Q: What does r2SCAN+rVV10 give for the reaction O-MoCl4* + HCOOH → O-MoCl3(O2CH)* + HCl (co-reactant's ligand exchange; following O-H* + MoCl5 → O-MoCl4* + HCl; the grafted Mo is bonded to one O of the surface) on α-cristobalite SiO₂(101) with 4.9 single Si-OH groups per nm² (A = 1.63 nm² per surface cell) (remark: this method missed its lab check on barriers; a lower path may exist)?
A: The activation barrier (from the adsorbed state) is 0.89 eV, the transition-state energy (relative to the separated reactants) is -0.06 eV and the reverse barrier (from the adsorbed products) is 0.18 eV.

Task: estimate the RPBE//r2SCAN+rVV10 result for the reaction CH3(g) + H* → CH4(g) (abstraction by a radical) at a surface Si atom on Si(110):H (in-plane supercell area of 1.25 nm²) (remark: r2SCAN+rVV10 missed its lab check on barriers).
Answer: activation barrier (from the adsorbed state) 0.05 eV, transition-state energy (relative to the separated reactants) 0.11 eV, reverse barrier (from the adsorbed products) 1.37 eV and overall barrier (largest rise from any state to a later one, desorption included) 0.11 eV

Q: What does rev-vdW-DF2//r2SCAN+rVV10 give for the reaction N-H* + SiH2I2 → N-SiH2I* + HI (first ligand exchange) on β-Si₃N₄(0001), surface coverage 6.0 NH₂ nm⁻² and 6.0 NH nm⁻² (A = 1.50 nm² per surface cell) (remark: r2SCAN+rVV10 missed its lab check on barriers)?
A: The activation barrier (from the adsorbed state) is 0.18 eV, the transition-state energy (relative to the separated reactants) is -0.36 eV, the reverse barrier (from the adsorbed products) is 0.48 eV and the overall barrier (largest rise from any state to a later one, desorption included) is 0.69 eV.

Task: estimate the r2SCAN+rVV10 result for the reaction O-H* + Mo(NMe2)4 → O-Mo(NMe2)3* + HNMe2 (Mo(NMe2)4 = tetrakis(dimethylamido)molybdenum) at a full inhibitor layer of bis(dimethylamino)dimethylsilane (bound by SiMe2(NMe2)2 + H* → SiC4H12N* + C2H7N; 1.8 per nm²), less one molecule per cell, on a-Al₂O₃ slab with 7.2 surface OH per nm² (A = 1.11 nm² per cell) (remark: not checked against measurements; an unconfirmed saddle; its electronic state is in doubt; one patch of a glass that a learned potential made; the slab has a lower form).
Answer: activation barrier (from the adsorbed state) 0.60 eV

Task: estimate the r2SCAN+rVV10 result for the reaction SiHCl(g) → SiHCl* (addition to dangling bonds; the Si atom bridges the two sites) at an atom of a step's edge and the lower terrace's nearest (bare C and bare Si) on 4H-SiC(0001) with single-bilayer steps and hydrogen passivation everywhere but the reaction site (A = 2.62 nm² per surface cell) (remark: this method missed its lab check on barriers; no saddle was found).
Answer: activation barrier (from the start of the path) 0.00 eV

Q: What does ωB97M-V//r2SCAN+rVV10 with a CCSD(T) cluster correction give for the etch step (*Ge)GeF3 + HF(g) → *GeH + GeF4(g) (HF breaking the last Ge-Ge back bond; once the site has reacted with 2 HF) on Si0.5Ge0.5(100)-(2×1), with one H on each dimer atom (1.22 nm² cell) (remark: r2SCAN+rVV10 missed its lab check on barriers; a lower path may exist; one random arrangement of the alloy)?
A: The activation barrier (from the adsorbed state) is 2.50 eV, the transition-state energy (relative to the separated reactants) is 2.14 eV and the reverse barrier (from the adsorbed products) is 2.14 eV.

Task: estimate the rev-vdW-DF2//r2SCAN+rVV10 result for the reaction HfCp(NMe2)3 → Hf(C5H5)(NMe2)2* + NMe2* (dissociative adsorption) on monoclinic-phase HfO₂(1̄11) with no adsorbates (A = 1.31 nm² per surface cell) (remark: r2SCAN+rVV10 missed its lab check on barriers; a higher saddle may lie on the way; a more strongly bound state lies off this path; the saddle covers only a later part of the step; the saddle may be that of another motion).
Answer: activation barrier (from the adsorbed state) 0.72 eV and overall barrier (largest rise from any state to a later one) 0.72 eV